Calculated properties

- bare α-quartz SiO2(0001), closed by siloxane bridges, etch step (*O)4Si + HF(g) → (*O)3SiF + *OH (HF breaking the Si-O back bond), A = 1.44 nm² per surface cell: r²SCAN+rVV10 length of the new Si-F bond in the product 1.62 Å, length of the new O-H bond in the product 0.96 Å
- Si(110):H (1 H per top Si), etch step (*Si)(*SiH)SiF2 + HF(g) → (*Si)SiF3 + *SiH2 (HF breaking the Si-Si chain bond; once the site has reacted with 1 HF), 1.25 nm² slab model: r²SCAN+rVV10 length of the new Si-F bond in the product 1.62 Å, length of the new Si-H bond in the product 1.50 Å
- β-Si3N4(0001) with 6.0 OH and 6.0 NH per nm², etch step (*N)2(*NH)Si(OH) + HF(g) + NH3(g) → (*N)(*NH)SiF(OH) + *NH + NH3(g) (HF breaking the Si-N back bond (to *N), with NH3 as the proton's relay), 1.50 nm² cell: r²SCAN+rVV10 (remark: the surface is metastable, as it has a lower form) length of the new Si-F bond in the product 1.62 Å, length of the new N-H bond in the product 1.02 Å